HSE06 predicts that the cubic Cs2GeBr6 (110) surface (space group Fm-3m, No. 225) (15.1 Å thick film) has an ionization energy of 7.1 eV.